Calculated properties

Within r2SCAN+SOC, CaGe (#63) ((001) plane strained biaxially by +3%) is found to have a density of states within about 0.2 eV of the Fermi level of 0.383 states/eV per atom, an energy relative to the unstrained cell of 14.52 meV/atom and a mean in-plane stress, positive in tension of 3.008 GPa.
ZrRhPdAg (#47) was studied in GGA-PBEsol, where its density of states within about 0.2 eV of the Fermi level equals 0.208 states/eV per atom, its mean Fermi velocity equals 3.938 10⁵ m/s, its shear modulus (Hill average) equals 86.45 GPa, its Young's modulus (Hill average) equals 224.8 GPa, its Poisson's ratio (Hill average) equals 0.300 and its longitudinal speed of sound in a polycrystal equals 5.324 km/s.